[PBEsol on HSE06 geometries] wurtzite ZnO [P63mc], Ni on Zn's site, charge 0, spin 1, about Cs symmetry, nucleus: Ni with 4 O at 1.96 to 1.99 Å, part of the defect and with the most spin (remark: transition-metal guests' couplings missed their lab check; much of the isotropic part may be the PAW potential's error; the orbital term is left out, and may be large): isotropic ⁶¹Ni hyperfine coupling a = 61.9 MHz
[PBEsol on HSE06 geometries] C [Fd3̄m], substitutional nickel atom, charge -1, spin 3/2, about Td symmetry, nucleus: Ni with 4 C at 1.77 Å, part of the defect and with the most spin (remark: transition-metal guests' couplings missed their lab check; much of the isotropic part may be the PAW potential's error; the orbital term is left out, and may be large): isotropic ⁶¹Ni hyperfine coupling a = 15.8 MHz
[DFT-HSE06] sapphire (Al₂O₃), substitutional nickel impurity at the aluminum site, charge -2, spin 1/2, about C1 symmetry, nucleus: Ni with 4 O at 1.97 to 2.24 Å, part of the defect and with the most spin (remark: transition-metal guests' couplings missed their lab check; much of the isotropic part may be the PAW potential's error; the orbital term is left out, and may be large): isotropic ⁶¹Ni hyperfine coupling a = 73.9 MHz